DFT results

hexagonal cadmium sulfide, H in an interstitial position, in the growth limit that most favours this defect by r²SCAN+rVV10 with HSE06 band edges -> defect formation energy at mid-gap 1.34 eV
beta-Cs₂I₄O₁₁, Ho-on-Cs substitution, Wyckoff position 4e at (0.37, 0.25, 0.43), chemical potentials fixed by the host's decomposition products by r²SCAN with HSE06 band edges (remark: further charges may be stable) -> defect formation energy at mid-gap 4.23 eV